Relaxed structures from a DFT study of V on Si's site at the coherent twin boundary on (111) in Si (Fd-3m)

They can include metastable forms and reference structures, such as a clean host or a free molecule. Learned potentials proposed many of the starting structures, and made any amorphous part.

A guest at one site (Si287V, charge +1, net moment 1.7 μB), relaxed in r2SCAN:
288
Lattice="11.5496 -6.6682 0 0 13.3363 0 0 0 37.7546" pbc="T T T"
Si 5.776 -3.327 2.34
Si 9.627 -3.329 2.339
Si 0 0.004 2.341
Si 3.85 0 2.346
Si 7.701 0.004 2.341
Si 11.548 0.009 2.336
Si 9.623 3.34 2.339
Si 1.91 3.354 2.315
Si 5.791 3.354 2.316
Si 3.851 6.677 2.338
Si 7.703 6.677 2.336
Si 1.925 10.009 2.34
Si 3.85 2.253 3.046
Si 7.702 -4.439 3.124
Si 1.922 -1.107 3.13
Si 5.778 -1.107 3.131
Si 9.627 -1.107 3.126
Si 0.003 2.227 3.121
Si 7.698 2.227 3.122
Si 11.548 2.229 3.124
Si 1.922 5.569 3.12
Si 5.779 5.569 3.12
Si 9.624 5.561 3.126
Si 3.85 8.898 3.125
Si 7.713 -4.446 5.48
Si 5.789 -1.138 5.487
Si 9.626 -1.113 5.484
Si 0 2.229 5.478
V 3.848 2.218 5.486
Si 7.704 2.229 5.479
Si 11.542 2.221 5.48
Si 1.913 5.581 5.476
Si 5.793 5.581 5.476
Si 9.629 5.556 5.483
Si 3.852 8.89 5.482
Si 1.916 12.196 5.487
Si 7.712 -2.238 6.273
Si 1.866 1.056 6.308
Si 5.832 1.06 6.306
Si 9.624 1.107 6.269
Si 0.003 4.448 6.271
Si 7.7 4.448 6.271
Si 11.539 4.43 6.273
Si 3.853 4.527 6.273
Si 1.916 7.794 6.267
Si 5.785 7.794 6.267
Si 9.628 7.775 6.269
Si 3.852 11.106 6.273
Si 9.633 -5.561 8.625
Si 7.706 -2.23 8.628
Si 9.626 1.107 8.626
Si 0.004 4.443 8.625
Si 3.855 4.437 8.627
Si 7.706 4.443 8.625
Si 1.929 7.775 8.622
Si 5.78 7.774 8.622
Si 0.004 11.106 8.628
Si 3.855 11.108 8.628
Si 1.918 1.096 8.651
Si 5.791 1.096 8.65
Si 9.629 -3.341 9.418
Si 3.853 -0.009 9.423
Si 7.711 -0.014 9.437
Si 1.925 3.327 9.415
Si 5.781 3.327 9.414
Si 9.626 3.327 9.418
Si 0.002 6.665 9.415
Si 3.853 6.663 9.418
Si 7.704 6.664 9.415
Si 11.543 6.653 9.437
Si 1.928 9.995 9.418
Si 5.778 9.995 9.418
Si 9.629 -3.34 11.793
Si 3.853 -0.007 11.796
Si 7.708 -0.009 11.806
Si 1.928 3.329 11.79
Si 5.778 3.33 11.789
Si 9.626 3.328 11.793
Si 0.003 6.664 11.791
Si 3.853 6.665 11.793
Si 7.702 6.664 11.79
Si 11.546 6.659 11.805
Si 1.927 9.997 11.793
Si 5.778 9.997 11.793
Si 7.706 -2.231 12.588
Si 1.928 1.107 12.583
Si 5.781 1.108 12.583
Si 9.633 1.108 12.588
Si 0.006 4.442 12.582
Si 3.855 4.442 12.581
Si 7.704 4.442 12.582
Si 1.93 7.776 12.583
Si 5.781 7.776 12.583
Si 9.626 7.777 12.588
Si 0.004 11.105 12.588
Si 3.855 11.109 12.585
Si 7.701 -2.23 14.941
Si 1.926 1.107 14.937
Si 5.776 1.107 14.937
Si 9.628 1.107 14.941
Si 0.002 4.441 14.936
Si 3.851 4.44 14.936
Si 7.701 4.441 14.936
Si 1.926 7.774 14.938
Si 5.776 7.774 14.937
Si 9.624 7.775 14.941
Si 0.001 11.107 14.941
Si 3.851 11.108 14.938
Si 5.778 -1.115 15.723
Si 9.628 -1.116 15.723
Si 0.003 2.219 15.723
Si 3.853 2.219 15.722
Si 7.703 2.219 15.723
Si 1.928 5.553 15.722
Si 5.777 5.553 15.722
Si 9.627 5.553 15.723
Si 0.004 8.886 15.727
Si 3.853 8.887 15.723
Si 7.701 8.886 15.727
Si 1.928 12.221 15.723
Si 5.775 -1.115 18.079
Si 9.625 -1.116 18.079
Si 0 2.219 18.079
Si 3.85 2.219 18.078
Si 7.7 2.219 18.079
Si 1.925 5.553 18.079
Si 5.775 5.553 18.079
Si 9.625 5.553 18.079
Si 0.001 8.886 18.082
Si 3.85 8.887 18.079
Si 7.699 8.886 18.082
Si 1.925 12.221 18.079
Si 9.626 -3.337 18.865
Si 3.851 -0.003 18.864
Si 7.701 -0.003 18.864
Si 1.926 3.331 18.864
Si 5.776 3.331 18.864
Si 9.626 3.331 18.865
Si 0.002 6.664 18.865
Si 3.851 6.665 18.864
Si 7.701 6.664 18.865
Si 1.927 9.999 18.865
Si 5.776 9.999 18.865
Si 0.001 13.333 18.864
Si 9.623 -3.337 21.221
Si 3.849 -0.003 21.22
Si 7.698 -0.003 21.22
Si 1.924 3.331 21.22
Si 5.773 3.331 21.22
Si 9.623 3.331 21.221
Si -0.001 6.665 21.221
Si 3.849 6.665 21.22
Si 7.698 6.665 21.221
Si 11.548 6.665 21.22
Si 1.924 9.999 21.221
Si 5.773 9.999 21.221
Si 7.699 -2.225 22.006
Si 1.925 1.109 22.005
Si 5.775 1.109 22.005
Si 9.624 1.109 22.006
Si 0 4.443 22.006
Si 3.85 4.443 22.006
Si 7.699 4.443 22.006
Si 1.925 7.777 22.006
Si 5.774 7.777 22.006
Si 9.624 7.777 22.006
Si 0 11.111 22.006
Si 3.85 11.112 22.006
Si 7.697 -2.225 24.361
Si 11.547 -2.225 24.361
Si 1.922 1.109 24.361
Si 5.772 1.109 24.361
Si 9.622 1.109 24.361
Si 3.847 4.443 24.361
Si 7.697 4.443 24.361
Si 11.547 4.444 24.361
Si 1.922 7.778 24.361
Si 5.772 7.778 24.361
Si 9.622 7.777 24.361
Si 3.847 11.112 24.361
Si 11.548 -4.446 25.147
Si 5.773 -1.112 25.147
Si 9.623 -1.112 25.147
Si 3.849 2.222 25.147
Si 7.698 2.222 25.147
Si 11.548 2.222 25.147
Si 1.924 5.556 25.147
Si 5.773 5.556 25.147
Si 9.623 5.556 25.147
Si 3.849 8.89 25.147
Si 7.698 8.89 25.147
Si 1.924 12.224 25.147
Si 11.545 -4.446 27.5
Si 5.769 -1.113 27.5
Si 9.619 -1.113 27.5
Si 3.845 2.221 27.5
Si 7.694 2.222 27.5
Si 11.544 2.222 27.5
Si 1.92 5.556 27.5
Si 5.77 5.556 27.5
Si 9.62 5.556 27.5
Si 3.845 8.89 27.5
Si 7.695 8.89 27.5
Si 1.92 12.224 27.5
Si 11.547 -6.668 28.29
Si 5.772 -3.334 28.291
Si 9.622 -3.334 28.291
Si 3.847 0 28.291
Si 7.696 0.001 28.29
Si 11.547 0.001 28.291
Si 1.922 3.334 28.291
Si 5.772 3.334 28.291
Si 9.622 3.334 28.291
Si 3.847 6.669 28.29
Si 7.697 6.669 28.291
Si 1.922 10.003 28.291
Si 11.548 -6.666 30.663
Si 5.772 -3.332 30.665
Si 9.622 -3.332 30.664
Si 3.847 0.002 30.665
Si 7.695 0.003 30.663
Si 11.546 0.002 30.664
Si 1.922 3.336 30.665
Si 5.771 3.336 30.665
Si 9.621 3.336 30.664
Si 3.847 6.671 30.664
Si 7.697 6.671 30.664
Si 1.922 10.004 30.665
Si 11.545 -4.445 31.455
Si 5.769 -1.11 31.456
Si 9.618 -1.109 31.452
Si 3.845 2.224 31.456
Si 7.694 2.224 31.455
Si 11.544 2.224 31.455
Si 1.92 5.558 31.454
Si 5.77 5.558 31.454
Si 9.621 5.559 31.452
Si 3.845 8.892 31.455
Si 7.695 8.892 31.455
Si 1.92 12.226 31.456
Si 7.698 -4.441 33.809
Si 1.923 -1.107 33.81
Si 5.773 -1.107 33.81
Si 9.619 -1.105 33.804
Si -0.001 2.227 33.808
Si 3.848 2.227 33.811
Si 7.697 2.227 33.809
Si 11.547 2.227 33.809
Si 1.923 5.562 33.807
Si 5.773 5.562 33.807
Si 9.627 5.563 33.804
Si 3.848 8.895 33.809
Si 9.623 -5.552 34.594
Si 3.847 -2.219 34.594
Si 7.696 -2.219 34.595
Si 11.542 -2.216 34.586
Si 1.922 1.115 34.597
Si 5.771 1.115 34.597
Si 9.62 1.116 34.594
Si 11.547 4.45 34.595
Si 3.847 4.45 34.593
Si 7.701 4.452 34.586
Si 1.922 7.784 34.594
Si 5.772 7.784 34.595
Si 11.54 -2.211 36.938
Si 3.849 4.454 36.949
Si 7.707 4.457 36.938
Si 9.626 -5.55 36.95
Si 3.849 -2.219 36.951
Si 7.698 -2.217 36.952
Si 1.924 1.118 36.954
Si 5.774 1.118 36.955
Si 9.622 1.119 36.95
Si 1.924 7.786 36.951
Si 5.775 7.786 36.951
Si 0 11.12 36.952
Si 11.548 -6.663 37.738
Si 5.773 -3.329 37.737
Si 9.623 -3.327 37.735
Si 3.848 0.003 37.739
Si 7.698 0.005 37.738
Si 11.546 0.007 37.734
Si 1.913 3.349 37.718
Si 5.784 3.349 37.719
Si 9.623 3.341 37.735
Si 3.848 6.675 37.736
Si 7.701 6.676 37.734
Si 1.923 10.007 37.737

A guest at one site (Si287V, charge +1, net moment 1.6 μB), relaxed in r2SCAN:
288
Lattice="11.5496 -6.6682 0 0 13.3363 0 0 0 37.7546" pbc="T T T"
Si 9.629 -3.329 2.342
Si 3.851 -0.08 2.336
Si 0.003 -0.002 2.341
Si 7.699 -0.002 2.341
Si 11.54 0.017 2.338
Si 9.623 3.339 2.342
Si 1.873 3.388 2.302
Si 5.83 3.389 2.302
Si 3.851 6.677 2.339
Si 7.712 6.684 2.339
Si 1.917 9.989 2.345
Si 5.786 9.989 2.344
Si 7.712 -4.443 3.131
Si 5.791 -1.134 3.135
Si 9.627 -1.108 3.128
Si 0.001 2.219 3.132
V 3.852 2.226 3.127
Si 7.701 2.219 3.132
Si 11.54 2.225 3.131
Si 1.915 5.586 3.124
Si 5.787 5.586 3.125
Si 9.624 5.56 3.128
Si 3.851 8.894 3.129
Si 1.911 12.203 3.135
Si 5.78 -1.121 5.491
Si 9.626 -1.113 5.485
Si 0.006 2.221 5.489
Si 7.7 2.221 5.489
Si 1.925 5.554 5.481
Si 5.781 5.554 5.481
Si 9.629 5.554 5.485
Si 0.001 8.886 5.487
Si 3.853 8.886 5.486
Si 7.705 8.886 5.487
Si 1.925 12.216 5.491
Si 3.853 2.197 5.566
Si 9.629 -5.56 6.272
Si 7.704 -2.229 6.275
Si 1.913 1.094 6.295
Si 5.792 1.094 6.295
Si 9.625 1.108 6.272
Si 0.001 4.443 6.271
Si 3.852 4.448 6.267
Si 7.703 4.443 6.271
Si 1.927 7.775 6.271
Si 5.778 7.775 6.271
Si 0 11.107 6.275
Si 3.852 11.107 6.274
Si 7.707 -2.228 8.63
Si 1.919 1.099 8.645
Si 5.79 1.099 8.645
Si 9.629 1.107 8.628
Si 0.005 4.443 8.626
Si 3.854 4.445 8.626
Si 7.704 4.443 8.626
Si 1.93 7.777 8.626
Si 5.779 7.777 8.626
Si 9.629 7.775 8.628
Si 0.002 11.109 8.63
Si 3.855 11.109 8.628
Si 9.629 -3.34 9.418
Si 3.853 -0.007 9.42
Si 7.711 -0.01 9.43
Si 1.928 3.329 9.414
Si 5.778 3.329 9.414
Si 9.626 3.328 9.418
Si 0.004 6.664 9.417
Si 3.853 6.667 9.418
Si 7.702 6.664 9.417
Si 11.544 6.658 9.43
Si 1.927 9.998 9.418
Si 5.779 9.998 9.418
Si 9.628 -3.339 11.793
Si 3.852 -0.005 11.794
Si 7.706 -0.006 11.8
Si 1.928 3.331 11.79
Si 5.777 3.331 11.79
Si 9.626 3.329 11.792
Si 0.003 6.665 11.791
Si 3.852 6.665 11.792
Si 7.702 6.665 11.791
Si 11.548 6.662 11.8
Si 1.927 9.999 11.792
Si 5.778 9.999 11.792
Si 9.627 -5.559 12.586
Si 3.855 -2.226 12.583
Si 7.706 -2.228 12.586
Si 1.929 1.109 12.582
Si 5.78 1.109 12.582
Si 9.632 1.109 12.586
Si 0.006 4.443 12.582
Si 3.855 4.443 12.581
Si 7.704 4.443 12.582
Si 1.93 7.778 12.582
Si 5.78 7.778 12.582
Si 0.004 11.109 12.586
Si 7.701 -2.227 14.938
Si 1.926 1.108 14.936
Si 5.776 1.108 14.936
Si 9.627 1.108 14.939
Si 0.001 4.442 14.936
Si 3.851 4.442 14.935
Si 7.7 4.442 14.935
Si 1.926 7.776 14.936
Si 5.776 7.776 14.936
Si 9.624 7.776 14.939
Si 0.001 11.109 14.938
Si 3.851 11.11 14.936
Si 1.928 -1.113 15.721
Si 5.777 -1.113 15.721
Si 9.628 -1.114 15.722
Si 0.002 2.221 15.722
Si 3.852 2.221 15.721
Si 7.702 2.221 15.722
Si 1.928 5.555 15.721
Si 5.777 5.555 15.721
Si 9.627 5.554 15.722
Si 0.003 8.888 15.724
Si 3.852 8.889 15.722
Si 7.701 8.888 15.724
Si 5.774 -1.114 18.077
Si 9.625 -1.114 18.078
Si 0 2.22 18.077
Si 3.85 2.22 18.077
Si 7.7 2.22 18.077
Si 1.925 5.554 18.077
Si 5.774 5.554 18.077
Si 9.624 5.554 18.078
Si 0 8.888 18.079
Si 3.85 8.888 18.078
Si 7.699 8.888 18.079
Si 1.925 12.223 18.077
Si 5.776 -3.335 18.863
Si 9.626 -3.336 18.863
Si 0.001 -0.001 18.863
Si 3.851 -0.001 18.863
Si 7.701 -0.001 18.863
Si 1.926 3.333 18.863
Si 5.776 3.333 18.863
Si 9.626 3.332 18.863
Si 0.001 6.666 18.863
Si 3.851 6.667 18.863
Si 7.701 6.666 18.864
Si 1.926 10.001 18.863
Si 9.623 -3.336 21.219
Si 3.848 -0.002 21.219
Si 7.698 -0.002 21.219
Si 11.548 -0.002 21.219
Si 1.923 3.332 21.219
Si 5.773 3.332 21.219
Si 9.623 3.332 21.219
Si 3.848 6.666 21.219
Si 7.698 6.666 21.219
Si 11.548 6.667 21.219
Si 1.923 10.001 21.219
Si 5.773 10.001 21.219
Si 9.624 -5.558 22.004
Si 3.849 -2.223 22.004
Si 7.699 -2.223 22.004
Si 1.925 1.111 22.004
Si 5.774 1.111 22.004
Si 9.624 1.111 22.004
Si 0 4.445 22.004
Si 3.849 4.445 22.004
Si 7.699 4.445 22.004
Si 1.925 7.779 22.004
Si 5.774 7.779 22.004
Si 0 11.113 22.004
Si 7.697 -2.223 24.36
Si 11.547 -2.223 24.36
Si 1.922 1.111 24.36
Si 5.772 1.111 24.36
Si 9.622 1.111 24.36
Si 3.847 4.444 24.36
Si 7.697 4.445 24.36
Si 11.547 4.445 24.36
Si 1.922 7.779 24.36
Si 5.772 7.779 24.36
Si 9.622 7.779 24.36
Si 3.847 11.113 24.359
Si 7.698 -4.445 25.145
Si 11.548 -4.445 25.145
Si 1.924 -1.111 25.145
Si 5.773 -1.111 25.145
Si 9.623 -1.111 25.145
Si 3.849 2.223 25.146
Si 7.698 2.223 25.145
Si 11.548 2.223 25.145
Si 1.924 5.557 25.146
Si 5.773 5.557 25.145
Si 9.623 5.557 25.145
Si 3.849 8.891 25.145
Si 11.545 -4.445 27.499
Si 5.769 -1.112 27.499
Si 9.619 -1.112 27.499
Si 3.845 2.222 27.499
Si 7.694 2.223 27.498
Si 11.544 2.222 27.499
Si 1.92 5.556 27.499
Si 5.77 5.556 27.499
Si 9.62 5.556 27.499
Si 3.845 8.891 27.499
Si 7.695 8.891 27.499
Si 1.92 12.224 27.499
Si 11.548 -6.667 28.288
Si 5.772 -3.333 28.29
Si 9.622 -3.333 28.29
Si 3.847 0.001 28.291
Si 7.696 0.002 28.288
Si 11.547 0.001 28.289
Si 1.922 3.335 28.29
Si 5.772 3.335 28.29
Si 9.622 3.335 28.29
Si 3.847 6.67 28.289
Si 7.697 6.67 28.289
Si 1.922 10.003 28.29
Si 5.772 -3.332 30.664
Si 9.621 -3.332 30.663
Si -0.001 0.003 30.661
Si 3.847 0.002 30.665
Si 7.694 0.003 30.66
Si 11.546 0.003 30.662
Si 1.922 3.337 30.664
Si 5.771 3.337 30.664
Si 9.622 3.337 30.663
Si 3.847 6.671 30.662
Si 7.698 6.671 30.662
Si 1.922 10.005 30.664
Si 9.616 -1.108 31.45
Si 9.623 5.56 31.45
Si 11.545 -4.444 31.454
Si 5.77 -1.11 31.455
Si 3.845 2.224 31.457
Si 7.694 2.224 31.453
Si 11.544 2.224 31.455
Si 1.919 5.559 31.452
Si 5.77 5.559 31.452
Si 3.845 8.892 31.454
Si 7.695 8.892 31.455
Si 1.92 12.226 31.455
Si 7.699 -4.441 33.809
Si 11.548 -4.44 33.807
Si 1.923 -1.107 33.809
Si 5.773 -1.107 33.809
Si 9.617 -1.104 33.801
Si 3.848 2.227 33.811
Si 7.698 2.228 33.807
Si 11.547 2.227 33.809
Si 1.922 5.563 33.805
Si 5.774 5.563 33.805
Si 9.629 5.565 33.802
Si 3.848 8.894 33.807
Si 9.623 -5.552 34.594
Si 3.847 -2.22 34.593
Si 7.697 -2.219 34.596
Si 11.54 -2.214 34.58
Si 1.922 1.114 34.597
Si 5.772 1.114 34.596
Si 9.62 1.116 34.594
Si 11.547 4.449 34.596
Si 3.847 4.452 34.59
Si 7.703 4.454 34.58
Si 1.922 7.784 34.594
Si 5.772 7.784 34.594
Si 11.54 -2.208 36.931
Si 3.849 4.456 36.944
Si 7.708 4.46 36.931
Si 9.626 -5.55 36.951
Si 3.849 -2.218 36.95
Si 7.7 -2.218 36.953
Si 1.921 1.119 36.954
Si 5.777 1.119 36.953
Si 9.622 1.118 36.951
Si 11.548 4.45 36.954
Si 1.925 7.787 36.951
Si 5.774 7.787 36.951
Si 11.548 -6.664 37.739
Si 5.775 -3.328 37.741
Si 9.627 -3.328 37.738
Si 3.849 0.009 37.734
Si 7.699 0.004 37.739
Si 11.547 0.008 37.736
Si 9.62 3.34 37.738
Si 1.913 3.351 37.71
Si 5.785 3.351 37.71
Si 3.849 6.676 37.737
Si 7.7 6.676 37.736
Si 1.923 10.009 37.741

A guest at one site (Si287V, charge +1, net moment 1.6 μB), relaxed in r2SCAN:
288
Lattice="11.5496 -6.6682 0 0 13.3363 0 0 0 37.7546" pbc="T T T"
Si 9.623 -3.337 2.339
Si 3.848 -0.003 2.347
Si 7.699 -0.005 2.345
Si 1.929 3.331 2.339
Si 5.777 3.331 2.343
Si 9.623 3.324 2.349
Si 0.001 6.663 2.343
Si 3.854 6.663 2.345
Si 7.704 6.665 2.347
Si 1.929 9.992 2.349
Si 5.775 10 2.343
Si 0.001 13.309 2.425
Si 5.774 -1.115 3.13
Si 9.625 -1.117 3.129
Si 0.001 2.225 3.124
Si 3.852 2.22 3.128
Si 7.698 2.216 3.133
Si 1.927 5.552 3.129
Si 5.778 5.553 3.13
Si 0.001 8.884 3.131
Si 3.853 8.884 3.133
Si 7.7 8.888 3.128
Si 9.611 5.539 3.154
Si 1.941 12.207 3.154
Si 5.777 -1.116 5.488
Si 9.627 -1.115 5.486
Si 0.003 2.222 5.485
Si 3.853 2.219 5.485
Si 7.7 2.217 5.489
Si 9.617 5.543 5.505
Si 1.928 5.553 5.486
Si 5.778 5.552 5.488
Si 0.003 8.885 5.488
Si 3.855 8.885 5.49
Si 7.703 8.887 5.485
Si 1.938 12.212 5.505
Si 7.702 -2.227 6.272
Si 1.927 1.106 6.269
Si 5.775 1.106 6.273
Si 9.626 1.106 6.273
Si 0.002 4.443 6.273
Si 3.851 4.441 6.272
Si 7.693 4.435 6.285
Si 1.927 7.774 6.273
Si 5.779 7.774 6.273
Si 9.626 7.774 6.269
Si 0.002 11.106 6.275
Si 3.86 11.103 6.285
Si 9.63 -5.559 8.624
Si 3.859 -2.228 8.635
Si 7.705 -2.225 8.626
Si 1.929 1.11 8.625
Si 5.779 1.109 8.627
Si 9.629 1.109 8.627
Si 0.005 4.444 8.627
Si 3.854 4.443 8.626
Si 7.7 4.44 8.635
Si 1.93 7.777 8.627
Si 5.781 7.777 8.627
Si 0.005 11.11 8.628
Si 9.628 -3.337 9.416
Si 0.003 -0.003 9.416
Si 3.852 -0.003 9.418
Si 7.702 -0.003 9.417
Si 1.928 3.331 9.416
Si 5.774 3.329 9.422
Si 9.627 3.33 9.419
Si 0.003 6.666 9.418
Si 3.853 6.665 9.417
Si 7.704 6.665 9.418
Si 1.928 9.998 9.419
Si 5.782 9.997 9.422
Si 5.779 -3.337 11.794
Si 9.628 -3.336 11.79
Si 0.003 -0.002 11.79
Si 3.852 -0.002 11.791
Si 7.702 -0.002 11.791
Si 1.927 3.332 11.79
Si 5.776 3.331 11.794
Si 9.627 3.331 11.792
Si 0.003 6.666 11.791
Si 3.853 6.666 11.791
Si 7.703 6.666 11.791
Si 1.928 10 11.792
Si 9.63 -5.557 12.582
Si 3.855 -2.223 12.582
Si 7.706 -2.223 12.583
Si 1.93 1.111 12.581
Si 5.78 1.11 12.583
Si 9.63 1.11 12.582
Si 0.005 4.445 12.581
Si 3.854 4.445 12.583
Si 7.704 4.445 12.582
Si 1.93 7.779 12.582
Si 5.78 7.778 12.583
Si 0.005 11.113 12.582
Si 9.626 -5.558 14.935
Si 3.851 -2.224 14.935
Si 7.701 -2.224 14.936
Si 1.926 1.11 14.935
Si 5.776 1.109 14.936
Si 9.626 1.11 14.936
Si 0.001 4.444 14.935
Si 3.851 4.444 14.936
Si 7.701 4.444 14.935
Si 1.926 7.778 14.936
Si 5.776 7.778 14.936
Si 0.001 11.112 14.935
Si 7.703 -4.446 15.721
Si 1.928 -1.111 15.721
Si 5.778 -1.112 15.721
Si 9.628 -1.112 15.721
Si 0.003 2.223 15.721
Si 3.853 2.222 15.721
Si 7.703 2.222 15.721
Si 1.927 5.557 15.721
Si 5.778 5.556 15.721
Si 9.628 5.557 15.721
Si 0.003 8.891 15.721
Si 3.853 8.891 15.721
Si 7.7 -4.446 18.077
Si 1.925 -1.112 18.076
Si 5.775 -1.112 18.077
Si 9.625 -1.112 18.077
Si 0 2.222 18.077
Si 3.85 2.222 18.077
Si 7.7 2.222 18.076
Si 1.925 5.556 18.077
Si 5.775 5.556 18.077
Si 9.625 5.557 18.076
Si 0 8.891 18.076
Si 3.85 8.891 18.077
Si 5.776 -3.334 18.862
Si 9.626 -3.334 18.862
Si 0.001 0.001 18.862
Si 3.851 0.001 18.862
Si 7.701 0.001 18.862
Si 1.926 3.335 18.862
Si 5.776 3.335 18.862
Si 9.626 3.335 18.862
Si 0.001 6.669 18.862
Si 3.851 6.669 18.862
Si 7.701 6.669 18.862
Si 1.926 10.003 18.862
Si 5.774 -3.333 21.218
Si 9.624 -3.334 21.218
Si -0.001 0 21.218
Si 3.849 0.001 21.218
Si 7.699 0.001 21.218
Si 1.924 3.334 21.218
Si 5.774 3.335 21.218
Si 9.624 3.335 21.218
Si -0.001 6.668 21.218
Si 3.849 6.669 21.218
Si 7.699 6.669 21.218
Si 1.924 10.003 21.218
Si 9.625 -5.555 22.003
Si 3.85 -2.221 22.003
Si 7.7 -2.221 22.003
Si 1.925 1.113 22.004
Si 5.775 1.113 22.003
Si 9.625 1.113 22.003
Si 0 4.447 22.004
Si 3.85 4.447 22.003
Si 7.7 4.447 22.003
Si 1.925 7.781 22.003
Si 5.775 7.781 22.003
Si 0 11.115 22.003
Si 9.622 -5.556 24.359
Si 3.847 -2.221 24.359
Si 7.697 -2.221 24.359
Si 11.547 -2.222 24.359
Si 1.923 1.113 24.359
Si 5.773 1.113 24.358
Si 9.623 1.113 24.358
Si 3.847 4.447 24.359
Si 7.698 4.447 24.359
Si 11.547 4.447 24.359
Si 1.922 7.781 24.358
Si 5.772 7.781 24.358
Si 7.699 -4.443 25.144
Si 1.924 -1.109 25.145
Si 5.774 -1.108 25.143
Si 9.624 -1.108 25.144
Si -0.001 2.225 25.145
Si 3.849 2.225 25.144
Si 7.7 2.225 25.144
Si 1.924 5.56 25.144
Si 5.774 5.56 25.143
Si 9.624 5.559 25.145
Si -0.001 8.893 25.145
Si 3.848 8.893 25.144
Si 7.694 -4.443 27.498
Si 11.545 -4.444 27.498
Si 5.77 -1.108 27.496
Si 9.62 -1.109 27.498
Si 3.846 2.225 27.498
Si 7.697 2.224 27.497
Si 11.545 2.224 27.499
Si 1.921 5.559 27.497
Si 5.771 5.56 27.496
Si 9.62 5.558 27.499
Si 3.844 8.892 27.497
Si 1.92 12.226 27.499
Si 11.547 -6.665 28.291
Si 5.77 -3.329 28.284
Si 9.622 -3.33 28.287
Si 3.847 0.003 28.288
Si 7.697 0.003 28.289
Si 11.547 0.003 28.288
Si 1.923 3.338 28.287
Si 5.775 3.339 28.285
Si 9.623 3.337 28.29
Si 3.848 6.671 28.289
Si 7.698 6.672 28.289
Si 1.922 10.005 28.29
Si 11.547 -6.664 30.666
Si 5.766 -3.327 30.656
Si 9.621 -3.328 30.66
Si 3.847 0.005 30.662
Si 7.697 0.004 30.663
Si 11.547 0.003 30.662
Si 1.923 3.34 30.66
Si 5.778 3.342 30.656
Si 9.622 3.338 30.664
Si 3.848 6.673 30.663
Si 7.697 6.673 30.662
Si 1.922 10.006 30.664
Si 7.689 -4.437 31.441
Si 11.545 -4.44 31.45
Si 3.852 2.231 31.441
Si 1.921 -1.109 31.456
Si 5.769 -1.107 31.453
Si 9.62 -1.108 31.454
Si 7.695 2.225 31.456
Si 11.545 2.224 31.453
Si 1.921 5.56 31.454
Si 5.771 5.561 31.454
Si 9.62 5.559 31.457
Si 3.845 8.894 31.455
Si 7.689 -4.431 33.79
Si 11.548 -4.435 33.802
Si 1.926 -1.104 33.811
Si 5.771 -1.105 33.808
Si 9.624 -1.104 33.808
Si 3.858 2.238 33.79
Si 7.697 2.227 33.811
Si 11.548 2.228 33.808
Si 1.923 5.564 33.808
Si 5.775 5.563 33.808
Si 9.62 5.564 33.811
Si 3.85 8.895 33.811
Si 9.611 -5.541 34.569
Si 3.848 -2.219 34.597
Si 7.696 -2.215 34.593
Si 11.547 -2.216 34.594
Si 1.934 1.128 34.568
Si 5.769 1.117 34.596
Si 9.622 1.117 34.599
Si 7.697 4.449 34.597
Si 3.848 4.453 34.594
Si 11.547 4.454 34.592
Si 1.923 7.785 34.599
Si 5.776 7.785 34.596
Si 9.571 -5.504 36.915
Si 1.98 1.166 36.914
Si 0 11.034 36.948
Si 7.689 -2.207 36.95
Si 5.772 1.116 36.954
Si 9.615 1.098 36.957
Si 7.701 4.443 36.953
Si -0.001 4.454 36.95
Si 3.861 4.461 36.951
Si 1.935 7.766 36.956
Si 5.778 7.784 36.954
Si 3.848 11.111 36.953
Si 5.775 -3.332 37.74
Si 9.613 -3.306 37.736
V 0.001 0.003 37.741
Si 3.85 -0.005 37.745
Si 7.688 0.002 37.743
Si 5.773 3.336 37.74
Si 9.609 3.311 37.747
Si 1.935 3.363 37.737
Si 0 6.67 37.741
Si 3.86 6.67 37.743
Si 7.699 6.663 37.744
Si 1.939 9.979 37.747
